{"compound": "Zr2PdZn16", "space_group": "R3m", "method": "DFT (r2SCAN)", "wavelength (dip in reflectance) [nm]": 530, "reflectance (dip in reflectance) [%]": 48}
{"compound": "B2 LuMg", "space_group": "Pm-3m", "method": "DFT (r2SCAN)", "wavelength (dip in reflectance) [nm]": 480, "reflectance (dip in reflectance) [%]": 52}
{"compound": "tetragonal Mg2CuAu9", "space_group": "No. 123", "method": "DFT (r2SCAN)", "wavelength (dip in reflectance) [nm]": 510, "reflectance (dip in reflectance) [%]": 46}
{"compound": "tetragonal BaSn2Te4", "space_group": "No. 97", "method": "r²SCAN+rVV10", "wavelength (dip in reflectance) [nm]": 410, "reflectance (dip in reflectance) [%]": 27}
{"compound": "rhombohedral BaPt3In4", "space_group": "No. 166", "method": "DFT (r2SCAN)", "wavelength (dip in reflectance) [nm]": 440, "reflectance (dip in reflectance) [%]": 42}
{"compound": "rhombohedral Ti2Pt3Zn2", "space_group": "No. 166", "method": "DFT (r2SCAN)", "wavelength (dip in reflectance) [nm]": 390, "reflectance (dip in reflectance) [%]": 43}
{"compound": "NiZnSi", "space_group": "P4/nmm", "method": "DFT (r2SCAN)", "wavelength (dip in reflectance) [nm]": 410, "reflectance (dip in reflectance) [%]": 35}
{"compound": "SnGe4Se5", "space_group": "C2/m", "method": "DFT (r2SCAN)", "wavelength (dip in reflectance) [nm]": 420, "reflectance (dip in reflectance) [%]": 67}
{"compound": "tetragonal Hf3Sn", "space_group": "No. 139", "method": "DFT (r2SCAN)", "wavelength (dip in reflectance) [nm]": 550, "reflectance (dip in reflectance) [%]": 47}
{"compound": "tetragonal Tb2InGe2", "space_group": "No. 127", "method": "DFT (r2SCAN)", "wavelength (dip in reflectance) [nm]": 530, "reflectance (dip in reflectance) [%]": 50}
{"compound": "monoclinic Mg3AuIn", "space_group": "No. 12", "method": "DFT (r2SCAN)", "wavelength (dip in reflectance) [nm]": 720, "reflectance (dip in reflectance) [%]": 65}
{"compound": "tetragonal Y5Rh4Ir", "space_group": "No. 123", "method": "DFT (r2SCAN)", "wavelength (dip in reflectance) [nm]": 480, "reflectance (dip in reflectance) [%]": 31}
{"compound": "Zr3Ta3N", "space_group": "Fd-3m", "method": "DFT (r2SCAN)", "wavelength (dip in reflectance) [nm]": 580, "reflectance (dip in reflectance) [%]": 52}
{"compound": "cubic Mg2CuAu", "space_group": "No. 225", "method": "DFT (r2SCAN)", "wavelength (dip in reflectance) [nm]": 670, "reflectance (dip in reflectance) [%]": 72}
{"compound": "Y6CuZn5", "space_group": "Cmmm", "method": "DFT (r2SCAN)", "wavelength (dip in reflectance) [nm]": 390, "reflectance (dip in reflectance) [%]": 44}
{"compound": "trigonal Pa2CH2", "space_group": "No. 164", "method": "DFT (r2SCAN)", "wavelength (dip in reflectance) [nm]": 510, "reflectance (dip in reflectance) [%]": 36}